Computed values

[r2SCAN molecular dynamics] CSi (space group P63mc), primary Si recoil, 4H structure, 0 K, supercell of 192 atoms, struck atom 4-fold coordinated by C on one of the symmetry-distinct sites, initial kinetic energy 24.8 eV, directed ≈3° from [10-10] and 17° from the line to a bonded atom, aimed 0.5 Å wide of the C atom 1.8 Å down the path, one simulation: PKA kinetic energy at t = 36.67 fs = 0.12 eV, PKA kinetic energy at t = 56.3 fs = 0.45 eV, PKA kinetic energy at t = 81.55 fs = 2.74 eV, PKA kinetic energy at t = 124.29 fs = 0.64 eV, PKA kinetic energy at t = 183.89 fs = 0.34 eV, PKA kinetic energy at t = 275.17 fs = 0.05 eV